Simulation summary

- Cd3O2S (Cc), at 300 K: DFT (r2SCAN) phonon frequency at which cumulative κ$_{lat}$ reaches 50% of the total 36 cm^-1, phonon frequency at which cumulative κ$_{lat}$ reaches 90% of the total 109 cm^-1
- Ni$_{4}$ZrHf$_{2}$Sb$_{4}$ (I$\bar{4}$2m): HSE06+SOC intrinsic charge-carrier density (n$_{i}$, 600 K) 3.5e+16 cm^-3, intrinsic charge-carrier density (n$_{i}$, 900 K) 1.2e+18 cm^-3